When CrMnF6 (R-3) is calculated with r2SCAN+rVV10, the energy of formation is -3.0 eV per atom.
We ran PET-MAD-S 1.6 (machine-learned potential) on Ge₂SnS₂Te (I4/mmm) and found that its energy of formation is -0.1 eV per atom.
We ran MS-PBEl on SnMo3S2Te6 (P3m1) (remark: doubtful: it includes the strain energy of another functional's geometry) and found that its energy of formation is -0.3 eV per atom.
We ran DFT (LDA) on Hf₂Pd₂SiGe₃ (Amm2) (remark: doubtful: it includes the strain energy of another functional's geometry) and found that its energy of formation is -0.5 eV per atom.
We ran DFT-PBEsol on Zr2CoPtCu2Al2 (P-4m2) and found that its energy of formation is -0.6 eV per atom.
We ran DFT-r2SCAN on Sr2LiAgIn4Sn2 (Amm2) and found that its energy of formation is -0.5 eV per atom.
We ran r2SCAN+SOC on AuIn₂BiSe₂ (I4̄m2) and found that its energy of formation is -0.2 eV per atom.
When Sr₂BiI (R3̄m) is calculated with DFT-PBEsol, the energy of formation is -1.3 eV per atom.